Computed values

ScLuAl2O6 (space group I-42m) | DFT (LDA) | unit-cell edge length a 5.078 angstrom | lattice parameter c 7.227 angstrom | D_calc 6.591 g cm⁻³ | average nearest-neighbour interatomic distance 1.913 angstrom
hexagonal Ag1 Al1 (space group #187), +2.4% uniaxial strain along [0001], other dimensions held | DFT-PBEsol | mean density of states in a window of roughly ±0.2 eV centred on EF 0.274 states/eV per atom | Fermi velocity averaged over the Fermi surface 9.733 10⁵ m/s | uniaxial stress (+ tensile, − compressive) 4.217 GPa
double perovskite strontium magnesium molybdate (space group #87) | DFT (LDA) (remark: doubtful: it includes the strain energy of another functional's geometry) | E_f -3.05 eV per atom
monoclinic Cd1 Mn1 S2 (space group #8) | PET-OMat-S (machine-learned potential) | lowest optical-branch frequency at the BZ center (negative for an imaginary mode) 41.23 1/cm